TPSS gives Al$_{2}$MgSe$_{4}$ [I$\bar{4}$] a calculated band gap of 3.0 eV.

r2SCAN meta-GGA predicts that Pb2Be2S3Se [R3m] has a calculated band gap of 1.0 eV.

M06-SX predicts that Ba$_{2}$CrO$_{6}$U [P4/mmm] (P4/mmm order with 67% unlike pairs) has a calculated band gap of 3.6 eV.

MS0 predicts that Al$_{5}$Cu$_{4}$Rh [C2/m] (+4.5% biaxial strain in the (010) plane, other dimensions held) has a calculated band gap of 0.0 eV.

rVV10 predicts that C$_{14}$H$_{14}$N$_{4}$O$_{6}$ [P$\bar{1}$] has a calculated band gap of 1.8 eV.

rVV10 gives Hf3Nb2Se9Te [P3m1] a calculated band gap of 0.0 eV.

DD-RSH-CAM gives C$_{2}$H$_{6}$Zn [P2$_{1}$/c] a calculated band gap of 7.2 eV.

HSE06 hybrid DFT predicts that AuPdSn$_{6}$ [R$\bar{3}$] (on the lattice of NiAuSn6) has a calculated band gap of 0.0 eV.

DFT-LDA gives CaO$_{4}$Sb$_{2}$ [I4/mmm] a calculated band gap of 1.4 eV.

DD-RSH-CAM predicts that AlGa4NP4 [P1] has a calculated band gap of 2.3 eV.

DD-RSH-CAM gives PtS$_{6}$Sn$_{2}$ [P$\bar{3}$m1] a calculated band gap of 1.6 eV.

rev-vdW-DF2 predicts that GeNSc$_{3}$ [Pm$\bar{3}$m] (at 12 GPa) has a calculated band gap of 0.0 eV.

HSE06 hybrid DFT gives Cd$_{2}$O$_{8}$Zr$_{3}$ [C2/m] (+1.5% biaxial strain in the (010) plane, other dimensions held) a calculated band gap of 4.6 eV.

DFT (PBEsol) gives AlN$_{7}$Sc$_{6}$ [I4/mmm] (at 1.5 GPa) a calculated band gap of 0.0 eV.

HSE12s gives MoS$_{8}$TaVZr [Pmm2] a calculated band gap of 0.0 eV.

MS-PBEl predicts that O$_{4}$Si$_{3}$ [Pbam] has a calculated band gap of 0.0 eV.

HSE06 hybrid DFT predicts that AgCdLiS$_{4}$Si [I$\bar{4}$] has a calculated band gap of 2.9 eV.

DFT (PBEsol) predicts that CrNTi$_{2}$ [P6$_{3}$/mmc] has a calculated band gap of 0.0 eV.

rev-vdW-DF2 predicts that W has a calculated band gap of 0.0 eV. Measurements on it find a band gap of 0 eV (a metal, no gap).

SCAN predicts that ordered Zr$_{0.125}$Ti$_{0.875}$S [P$\bar{6}$m2] has a calculated band gap of 0.0 eV.

HSE06 hybrid DFT gives Al$_{4}$Ru$_{5}$W [P4/mmm] (at 5 GPa) a calculated band gap of 0.0 eV.

DFT (PBEsol) gives CrO$_{2}$V [R$\bar{3}$m] (remark: not the ground state) a calculated band gap of 0.0 eV.

GW (G0W0@PBEsol) predicts that HfTe [P4/nmm] (+3.6% biaxial strain in the (001) plane) has a calculated band gap of 0.0 eV.

HSE06 hybrid DFT gives AlIn$_{6}$P$_{2}$Sb$_{5}$ [R3m] a calculated band gap of 0.0 eV.

HSE06 hybrid DFT gives Ba$_{3}$O$_{8}$Pb$_{5}$ [I4mm] a calculated band gap of 2.4 eV.

r2SCAN meta-GGA gives Cu$_{2}$Sn$_{2}$Sr$_{3}$ [Immm] a calculated band gap of 0.0 eV.

DD-RSH-CAM predicts that C$_{6}$H$_{2}$F$_{4}$O$_{2}$ [P2$_{1}$/c] has a calculated band gap of 6.7 eV.

HSE06 hybrid DFT gives Co$_{2}$MnNi$_{6}$ [C2/m] a calculated band gap of 0.0 eV.

HSE06 hybrid DFT gives Hf$_{2}$Rh$_{3}$RuZr$_{2}$ [Cm] a calculated band gap of 0.0 eV.

DFT (PBEsol) predicts that HgPb$_{2}$SnTe$_{4}$ [R3m] has a calculated band gap of 0.0 eV.

evGW0@r²SCAN gives Al$_{3}$BInN$_{5}$ [Cm] a calculated band gap of 3.7 eV.

TPSS gives O$_{6}$PbSr$_{2}$Zr [Pmma] a calculated band gap of 2.2 eV.